Calculated properties

BEEF-vdW on rev-vdW-DF2 geometries run on pristine Cu(100), ordered monolayer of the thiol C6H6S (R-SH → RS* + ½ H2, R = phenyl), Γ = 5.26 molecules nm⁻², 2/cell (remark: this kind of calculation missed its lab check; without the metal adatoms that real thiolates bind; such changes were mostly too negative) finished: work function shift relative to the uncoated surface = -1.44 eV